First-principles data

rhombohedral sodium zinc phosphide Na4ZnP2 (space group #166) by phonons at Γ and the response to a field (r2SCAN+rVV10) => total (electronic + ionic) dielectric constant passed to AMSET 8.4, effective polar optical phonon energy 30 meV
tetragonal lanthanum vanadate by phonons at Γ and the response to a field (r2SCAN) => total (electronic + ionic) dielectric constant passed to AMSET 11.9, effective polar optical phonon energy 53 meV
orthorhombic ordered Cd0.25Zn0.75Se (space group #31), temperature: 600, bands: hse06, carriers: holes, doping: 19 by phonons at Γ and the response to a field (r2SCAN) => total (electronic + ionic) dielectric constant passed to AMSET 9.5, effective polar optical phonon energy 29 meV
tetragonal MgBeSi2P4 (space group #82) by phonons at Γ and the response to a field (r2SCAN) => total (electronic + ionic) dielectric constant passed to AMSET 10.2, effective polar optical phonon energy 61 meV
tetragonal MgIn2GeN4 (space group #121) by phonons at Γ and the response to a field (r2SCAN+rVV10) => total (electronic + ionic) dielectric constant passed to AMSET 10.6, effective polar optical phonon energy 75 meV
monoclinic MgTeO4 (space group #14), temperature: 900, bands: hse06, carriers: holes, doping: 19 by phonons at Γ and the response to a field (r2SCAN+rVV10) => total (electronic + ionic) dielectric constant passed to AMSET 10.9, effective polar optical phonon energy 74 meV
rhombohedral ordered Mg2Ge0.5Si0.5 (space group #166), temperature: 300, bands: hse06, carriers: holes, doping: 19 by phonons at Γ and the response to a field (r2SCAN+rVV10) => total (electronic + ionic) dielectric constant passed to AMSET 19.4, effective polar optical phonon energy 38 meV
tetragonal cadmium beryllium selenide Cd4BeSe5 (space group #82) by phonons at Γ and the response to a field (r2SCAN+rVV10) => total (electronic + ionic) dielectric constant passed to AMSET 9.8, effective polar optical phonon energy 26 meV
monoclinic gallium niobium iodide GaNbI8 (space group #12), temperature: 600, bands: hse06, carriers: holes, doping: 19 by phonons at Γ and the response to a field (r2SCAN+U) => total (electronic + ionic) dielectric constant passed to AMSET 6.3, effective polar optical phonon energy 15 meV
orthorhombic Ba3In2Te2S4 (space group #44), temperature: 900, bands: hse06, carriers: holes, doping: 19 by phonons at Γ and the response to a field (r2SCAN) => total (electronic + ionic) dielectric constant passed to AMSET 12.3, effective polar optical phonon energy 20 meV
Lu6WO12 (space group R-3), temperature: 900, bands: hse06, carriers: electrons, doping: 19 by phonons at Γ and the response to a field (r2SCAN) => total (electronic + ionic) dielectric constant passed to AMSET 23.7, effective polar optical phonon energy 64 meV
cubic Na3TeF (space group #221) by phonons at Γ and the response to a field (r2SCAN+rVV10) => total (electronic + ionic) dielectric constant passed to AMSET 8.8, effective polar optical phonon energy 30 meV
cubic scandium carbide Sc4C3 (space group #220), temperature: 900, carriers: holes, doping: 19 by phonons at Γ and the response to a field (r2SCAN+rVV10) => total (electronic + ionic) dielectric constant passed to AMSET 51.1, effective polar optical phonon energy 57 meV
rhombohedral ordered ZnTe0.25Se0.75 (space group #160) by phonons at Γ and the response to a field (r2SCAN+rVV10) => total (electronic + ionic) dielectric constant passed to AMSET 9.8, effective polar optical phonon energy 29 meV
tetragonal lithium calcium germanate (space group #121) by phonons at Γ and the response to a field (r2SCAN+rVV10) => total (electronic + ionic) dielectric constant passed to AMSET 9.3, effective polar optical phonon energy 69 meV
orthorhombic ScSI (space group #59), temperature: 600, carriers: electrons, doping: 19 by phonons at Γ and the response to a field (r2SCAN+rVV10) => total (electronic + ionic) dielectric constant passed to AMSET 11.3, effective polar optical phonon energy 38 meV
CaPb3Te4 (space group Cmmm) by phonons at Γ and the response to a field (r2SCAN+rVV10) => total (electronic + ionic) dielectric constant passed to AMSET 84.3, effective polar optical phonon energy 14 meV
Sn2O3 (space group R-3), temperature: 300, carriers: holes, doping: 19 by phonons at Γ and the response to a field (r2SCAN+rVV10) => total (electronic + ionic) dielectric constant passed to AMSET 9.2, effective polar optical phonon energy 59 meV
Y2TeSe2 (space group Immm), temperature: 600, carriers: holes, doping: 19 by phonons at Γ and the response to a field (r2SCAN+rVV10) => total (electronic + ionic) dielectric constant passed to AMSET 14.4, effective polar optical phonon energy 26 meV
cubic ordered In0.125Ga0.875As (space group #216), temperature: 600, bands: hse06, carriers: holes, doping: 19 by phonons at Γ and the response to a field (r2SCAN) => total (electronic + ionic) dielectric constant passed to AMSET 14.1, effective polar optical phonon energy 34 meV
orthorhombic Na2SiS3 (space group #36) by phonons at Γ and the response to a field (r2SCAN) => total (electronic + ionic) dielectric constant passed to AMSET 6.3, effective polar optical phonon energy 37 meV
CdAlBiTe (space group R3m) by phonons at Γ and the response to a field (r2SCAN+rVV10) => total (electronic + ionic) dielectric constant passed to AMSET 13.9, effective polar optical phonon energy 23 meV
rhombohedral CdInSbTe (space group #160) by phonons at Γ and the response to a field (r2SCAN+rVV10) => total (electronic + ionic) dielectric constant passed to AMSET 13.6, effective polar optical phonon energy 21 meV
orthorhombic LiInTeS (space group #24) by phonons at Γ and the response to a field (r2SCAN+rVV10) => total (electronic + ionic) dielectric constant passed to AMSET 8.9, effective polar optical phonon energy 31 meV